* a-Ga2O3, Ga atom (neighbours O at 1.89, 1.93, 1.96 and 2.01 Å; H at 1.66 Å; nearest metal Ga at 2.68 Å; 1.66 Å from the defect) at interstitial H (charge -1; as H on metal; nearest metals Ga at 1.7 Å, Ga at 1.9 Å, Ga at 2.8 Å, Ga at 3.2 Å and Ga at 3.3 Å): r2SCAN meta-GGA (remark: such values missed their lab check; a learned potential made the glass; usually not the lowest form at this charge) ⁷¹Ga quadrupole coupling constant (C_Q) -16.7 MHz, η (EFG) 0.40
* amorphous In-Ga-Zn oxide (In:Ga:Zn = 1:4:1), Ga atom (bonded to 6 O; 3.46 Å from the defect) at interstitial H (charge -1; as a hydroxyl; nearest metals Ga at 2.4 Å, Ga at 2.5 Å, Ga at 2.6 Å, Ga at 3.0 Å and In at 3.1 Å): HSE06 on r²SCAN geometries (remark: such values missed their lab check; a learned potential made the glass; metals trap two of the electrons, and in HSE06 such forms are almost never as stable as charge +1) ⁷¹Ga quadrupole coupling constant (C_Q) -24.8 MHz
* amorphous gallium-zinc oxide (1:1 Ga:Zn), Ga atom (bonded to 5 O; 2.54 Å from the defect) at interstitial H (charge -1; as H on metal; nearest metals Ga at 1.6 Å, Ga at 2.5 Å, Zn at 2.7 Å, Ga at 2.8 Å and Zn at 3.0 Å): LAK on r²SCAN geometries (remark: such values missed their lab check; a learned potential made the glass; usually not the lowest form at this charge; includes a lasting rearrangement of the glass) ⁷¹Ga quadrupole coupling constant (C_Q) -10.4 MHz
* amorphous In-Ga-Zn oxide (In:Ga:Zn = 1:2:1), Ga atom (bonded to 5 O at 1.86 to 2.04 Å), defect-free, quenched sample 8: LAK on r²SCAN geometries (remark: such values missed their lab check; a learned potential made the glass) ⁷¹Ga quadrupole coupling constant (C_Q) 9.4 MHz
* amorphous gallium-zinc oxide (2:1 Ga:Zn), Ga atom (bonded to 4 O; 3.77 Å from the defect) at an O vacancy with one H 3.4 Å away (charge +1; as H on metal; the missing O was bonded to 2 Ga and 1 Zn; the metals nearest to the vacant site are Ga at 1.7 Å, Ga at 2.0 Å, Zn at 2.1 Å, Ga at 3.3 Å and Zn at 3.4 Å): r2SCAN meta-GGA (remark: such values missed their lab check; a learned potential made the glass; the sign means little, as η is near 1) ⁷¹Ga quadrupole coupling constant (C_Q) -21.4 MHz, η (EFG) 0.97
* amorphous multicomponent oxide with In, Ga and Zn cations in a mole ratio of 1:3:2, Ga atom (bonded to 4 O at 1.82 to 1.91 Å), quenched sample no. 6, free of defects: LAK on r²SCAN geometries (remark: such values missed their lab check; a learned potential made the glass) ⁷¹Ga quadrupole coupling constant (C_Q) 17.2 MHz
* amorphous multicomponent oxide with In, Ga and Zn cations in a mole ratio of 2:3:1, Ga atom (bonded to 5 O at 1.89 to 2.02 Å), quenched sample no. 3, free of defects: LAK on r²SCAN geometries (remark: such values missed their lab check; a learned potential made the glass) ⁷¹Ga quadrupole coupling constant (C_Q) 15.1 MHz
* amorphous multicomponent oxide with In, Ga and Zn cations in a mole ratio of 10:1:1, Ga atom (bonded to 5 O; 2.38 Å from the defect) at interstitial H (charge +1; as a hydroxyl; nearest metals Ga at 2.4 Å, In at 2.6 Å, In at 2.8 Å, In at 2.9 Å and Zn at 3.2 Å): r2SCAN meta-GGA (remark: such values missed their lab check; a learned potential made the glass; includes a lasting rearrangement of the glass) ⁷¹Ga quadrupole coupling constant (C_Q) 13.3 MHz, η (EFG) 0.88
* amorphous multicomponent oxide with In, Ga and Zn cations in a mole ratio of 3:2:1, Ga atom (bonded to 4 O and 1 H; to 4 O without the defect; 1.78 Å from the defect) at an O vacancy holding two H (charge +2; as one H on metal and a hydroxyl; the missing O was bonded to 1 In, 1 Ga and 1 Zn; nearest metals Zn at 1.9 Å, Ga at 1.9 Å, In at 2.3 Å, Ga at 3.3 Å and In at 3.7 Å): r2SCAN meta-GGA (remark: such values missed their lab check; a learned potential made the glass) ⁷¹Ga quadrupole coupling constant (C_Q) 17.0 MHz, η (EFG) 0.28
* amorphous InGaZnO4, Ga atom (bonded to 4 O; 2.81 Å from the defect) at an O vacancy with one H 4.2 Å away (charge -1; as H on metal; the missing O was bonded to 2 In, 1 Ga and 1 Zn; the metals nearest to the vacant site are In at 1.6 Å, In at 2.0 Å, Zn at 2.2 Å, Ga at 3.3 Å and Ga at 3.4 Å): LAK on r²SCAN geometries (remark: such values missed their lab check; a learned potential made the glass; metals trap two of the electrons, and in HSE06 such forms are almost never as stable as charge +1) ⁷¹Ga quadrupole coupling constant (C_Q) 24.4 MHz
* amorphous indium-gallium oxide (1:5 In:Ga), Ga atom (bonded to 5 O; 3.87 Å from the defect) at interstitial H (charge +1; as a hydroxyl; nearest metals Ga at 2.4 Å, Ga at 2.5 Å, Ga at 2.9 Å, In at 3.0 Å and Ga at 3.1 Å): LAK on r²SCAN geometries (remark: such values missed their lab check; a learned potential made the glass; includes a lasting rearrangement of the glass) ⁷¹Ga quadrupole coupling constant (C_Q) 10.1 MHz
* amorphous indium-gallium oxide (2:1 In:Ga), Ga atom (bonded to 5 O at 1.85 to 2.13 Å), quenched sample no. 4, free of defects: LAK on r²SCAN geometries (remark: such values missed their lab check; a learned potential made the glass) ⁷¹Ga quadrupole coupling constant (C_Q) -13.5 MHz
* amorphous indium-gallium oxide (1:1 In:Ga), Ga atom (bonded to 5 O; 2.69 Å from the defect) at interstitial H (charge +1; as a hydroxyl; nearest metals In at 2.5 Å, Ga at 2.7 Å, In at 2.7 Å, In at 2.8 Å and Ga at 2.9 Å): r2SCAN meta-GGA (remark: such values missed their lab check; a learned potential made the glass) ⁷¹Ga quadrupole coupling constant (C_Q) 24.6 MHz, η (EFG) 0.57
* amorphous indium-gallium oxide (1:2 In:Ga), Ga atom (bonded to 4 O; 2.90 Å from the defect) at an O vacancy holding one H (charge +1; as H on metal; the missing O was bonded to 1 In and 2 Ga; nearest metals Ga at 1.9 Å, In at 2.2 Å, Ga at 2.3 Å, Ga at 3.1 Å and Ga at 3.7 Å): HSE06 on r²SCAN geometries (remark: such values missed their lab check; a learned potential made the glass) ⁷¹Ga quadrupole coupling constant (C_Q) -6.9 MHz
* amorphous gallium-zinc oxide (5:1 Ga:Zn), Ga atom (bonded to 5 O; 3.86 Å from the defect) at an O vacancy (charge 0; the missing O was bonded to 2 Ga and 1 Zn; nearest metals Ga at 1.3 Å, Zn at 1.8 Å, Ga at 2.4 Å, Ga at 2.9 Å and Zn at 3.5 Å): LAK on r²SCAN geometries (remark: such values missed their lab check; a learned potential made the glass) ⁷¹Ga quadrupole coupling constant (C_Q) 10.0 MHz
* amorphous In-Ga-Zn oxide (In:Ga:Zn = 3:1:2), Ga atom (bonded to 4 O; 3.42 Å from the defect) at interstitial H (charge -1; as H on metal; nearest metals Zn at 1.7 Å, In at 1.8 Å, In at 2.8 Å, In at 2.8 Å and Ga at 3.4 Å): r2SCAN meta-GGA (remark: such values missed their lab check; a learned potential made the glass; usually not the lowest form at this charge) ⁷¹Ga quadrupole coupling constant (C_Q) 19.4 MHz, η (EFG) 0.64